Simulation summary

Formula & Symmetry & System & Functional & Remark & Result \\
\hline
Cu2ZnSnTe2Se2 & C2 & holes & r²SCAN with spin–orbit coupling & The undoped crystal's own electrons and holes change the coefficient by 10 μV/K or more up to 10¹⁹ per cm³ at 300 K, up to 10²⁰ at 600 K and up to 10²⁰ at 900 K, and the second set's often at heavier doping and lower temperature too. Those values, of which some even have their sign reversed, hang on the gap, and on giving electrons and holes the same relaxation time. r2SCAN usually makes a gap too narrow. HSE06 gives these bands a gap of 0.50 eV & Seebeck coefficient at 600 K (doping 1e+18 per cm³) -68 μV/K; Seebeck coefficient at 600 K (doping 1e+19 per cm³) -27 μV/K; Seebeck coefficient at 600 K (doping 1e+20 per cm³) 165 μV/K; Seebeck coefficient at 600 K (doping 1e+21 per cm³) 93 μV/K \\
silver tetrachloropalladate(II) & Cmce & p-type transport & r²SCAN with spin–orbit coupling & The undoped crystal's own electrons and holes change the coefficient by 10 μV/K or more up to 10¹⁸ per cm³ at 900 K, and the second set's often at heavier doping and lower temperature too. Those values hang on the gap, and on giving electrons and holes the same relaxation time. r2SCAN usually makes a gap too narrow. HSE06 gives these bands a gap of 2.32 eV & Seebeck coefficient at 600 K (doping 1e+18 per cm³) 706 μV/K; Seebeck coefficient at 600 K (doping 1e+19 per cm³) 508 μV/K; Seebeck coefficient at 600 K (doping 1e+20 per cm³) 316 μV/K; Seebeck coefficient at 600 K (doping 1e+21 per cm³) 144 μV/K \\
TlSe-type indium(II) telluride & - & conduction electrons & r²SCAN with spin–orbit coupling & The undoped crystal's own electrons and holes change the coefficient by 10 μV/K or more up to 10¹⁹ per cm³ at 300 K, up to 10²⁰ at 600 K and up to 10²⁰ at 900 K, and the second set's often at heavier doping and lower temperature too. Those values hang on the overlap, and on giving electrons and holes the same relaxation time. r2SCAN can close a real gap. HSE06 gives these bands a gap of 0.15 eV & Seebeck coefficient at 600 K (doping 1e+18 per cm³) -68 μV/K; Seebeck coefficient at 600 K (doping 1e+19 per cm³) -87 μV/K; Seebeck coefficient at 600 K (doping 1e+20 per cm³) -139 μV/K; Seebeck coefficient at 600 K (doping 1e+21 per cm³) -72 μV/K \\
orthorhombic perovskite bismuth indate & Pna2$_{1}$ & conduction electrons & HSE06 with spin–orbit coupling & - & Seebeck coefficient at 600 K (doping 1e+18 per cm³) -735 μV/K; Seebeck coefficient at 600 K (doping 1e+19 per cm³) -537 μV/K; Seebeck coefficient at 600 K (doping 1e+20 per cm³) -340 μV/K; Seebeck coefficient at 600 K (doping 1e+21 per cm³) -151 μV/K \\
CdTe & P6422 & electrons & HSE06 with spin–orbit coupling & - & Seebeck coefficient at 600 K (doping 1e+18 per cm³) -260 μV/K; Seebeck coefficient at 600 K (doping 1e+19 per cm³) -102 μV/K \\
AuAsTe & Pca21 & holes & r²SCAN with spin–orbit coupling & The undoped crystal's own electrons and holes change the coefficient by 10 μV/K or more up to 10¹⁸ per cm³ at 600 K and up to 10¹⁹ at 900 K, and the second set's often at heavier doping and lower temperature too. Those values, of which some even have their sign reversed, hang on the gap, and on giving electrons and holes the same relaxation time. r2SCAN usually makes a gap too narrow. HSE06 gives these bands a gap of 0.72 eV & Seebeck coefficient at 600 K (doping 1e+18 per cm³) 351 μV/K; Seebeck coefficient at 600 K (doping 1e+19 per cm³) 437 μV/K; Seebeck coefficient at 600 K (doping 1e+20 per cm³) 251 μV/K; Seebeck coefficient at 600 K (doping 1e+21 per cm³) 95 μV/K \\
ordered Ba$_{0.5}$Ca$_{0.5}$O & Pnma & p-type transport & r²SCAN with spin–orbit coupling & - & Seebeck coefficient at 600 K (doping 1e+18 per cm³) 702 μV/K; Seebeck coefficient at 600 K (doping 1e+19 per cm³) 504 μV/K; Seebeck coefficient at 600 K (doping 1e+20 per cm³) 310 μV/K; Seebeck coefficient at 600 K (doping 1e+21 per cm³) 138 μV/K \\
Bi$_{2}$Pt$_{3}$Se$_{2}$ & I2$_{1}$3 & conduction electrons & r²SCAN with spin–orbit coupling & The undoped crystal's own electrons and holes change the coefficient by 10 μV/K or more up to 10²¹ per cm³ at 300 K, up to 10²¹ at 600 K and up to 10²¹ at 900 K, and the second set's often at heavier doping and lower temperature too. Those values hang on the overlap, and on giving electrons and holes the same relaxation time. r2SCAN can close a real gap. HSE06 gives these bands no gap & Seebeck coefficient at 600 K (doping 1e+18 per cm³) -11 μV/K; Seebeck coefficient at 600 K (doping 1e+19 per cm³) -11 μV/K; Seebeck coefficient at 600 K (doping 1e+20 per cm³) -10 μV/K; Seebeck coefficient at 600 K (doping 1e+21 per cm³) -4 μV/K \\
NiMgO$_{3}$ & R$\bar{3}$ & conduction electrons & r²SCAN+U with spin–orbit coupling & The electrons are so heavy that they may hop rather than move in bands, which the calculation assumes & Seebeck coefficient at 600 K (doping 1e+18 per cm³) -879 μV/K; Seebeck coefficient at 600 K (doping 1e+19 per cm³) -680 μV/K; Seebeck coefficient at 600 K (doping 1e+20 per cm³) -482 μV/K; Seebeck coefficient at 600 K (doping 1e+21 per cm³) -284 μV/K \\
CIPS (copper indium phosphorus sulfide) & - & conduction electrons & r²SCAN with spin–orbit coupling & - & Seebeck coefficient at 600 K (doping 1e+18 per cm³) -468 μV/K; Seebeck coefficient at 600 K (doping 1e+19 per cm³) -274 μV/K; Seebeck coefficient at 600 K (doping 1e+20 per cm³) -113 μV/K; Seebeck coefficient at 600 K (doping 1e+21 per cm³) -57 μV/K \\
AlGaBaS$_{4}$ & P4/nbm & conduction electrons & HSE06 with spin–orbit coupling & - & Seebeck coefficient at 600 K (doping 1e+18 per cm³) -467 μV/K; Seebeck coefficient at 600 K (doping 1e+19 per cm³) -272 μV/K; Seebeck coefficient at 600 K (doping 1e+20 per cm³) -109 μV/K \\
Ga$_{5}$CuS$_{8}$ & P$\bar{4}$2m & conduction electrons & HSE06 with spin–orbit coupling & - & Seebeck coefficient at 600 K (doping 1e+18 per cm³) -410 μV/K; Seebeck coefficient at 600 K (doping 1e+19 per cm³) -223 μV/K; Seebeck coefficient at 600 K (doping 1e+20 per cm³) -110 μV/K \\